At the rev-vdW-DF2 level, the transition state for O diffusion into Ru(10-10) (O areal density 1.4 nm⁻², path endpoints: lowest-energy subsurface sites ≤ 2.15 Å and 2.15–4.3 Å deep) shows a frozen-host vibration frequency of the oxygen atom for the softer of its two modes transverse to the path of 617 cm-1 and a frequency ν of the stiffer of the two O vibrations perpendicular to the diffusion path, host held fixed of 710 cm-1.